| compound | space group | theory | density of states within about 0.2 eV of the Fermi energy [states/eV per atom] |
|---|---|---|---|
| Ta<sub>2</sub>Zr<sub>2</sub>CN | P2/m | HSE06 hybrid DFT | 0.336 |